DFT results

- a bilayer of α-In2Se3 (fourfold side up) on α-In2Se3 (fourfold side down) with its upper layer shifted 1/6 of the cell's long diagonal from AbBcA AcBbA stacking, at -2% biaxial strain, sites lettered from the bottom, anions in capitals, AbBcA BaCcB is at 1/3: r²SCAN+rVV10 (remark: not checked against measurements; a layer's own planes slip at some shifts, so it may keep its form only by symmetry) stacking energy with respect to AbBcA BaCcB 50.07 meV per unit cell, distance from the top atomic plane of the lower layer to the bottom atomic plane of the upper layer 3.402 angstrom, dipole potential step (upper vacuum relative to lower vacuum) 1.8 mV